DFT results

PBE predicts that orthorhombic KYIn₂Sb₂ (Pmm2) (at 3 GPa) has a length of lattice vector a of 3.336 Å, a b lattice parameter of 4.863 Å, a c lattice constant of 10.27 Å, a calculated density of 5.992 g/cc and a mean nearest-neighbour distance of 3.067 Å.